crystal & symmetry & case & functional & remark & result \\
\hline
cubic MgLaCuZn & F-43m, #216 & (110) facet, 12.2 Å slab & LDA & - & calculated band gap 0.0 eV \\
BaGdAuSe3 & Cmcm & neutral Au vacancy, 36-atom cell, from the pure elements & PET-OMat-S (machine-learned potential) & - & defect formation energy 0.2 eV \\
monoclinic barium azide (BaN6) & P21/m, #11 & (010) facet, 4.3 Å slab & HISS & doubtful: it includes the strain energy of another functional's geometry & surface energy 0.2 J/m2 \\
tetragonal NdZnAsO & P4/nmm, #129 & - & EV93 & - & density of states within about 0.2 eV of the Fermi level 1.259 states/eV per atom; spin polarisation near the Fermi level 99.02 %; largest spin moment on one atom 2.906 μB \\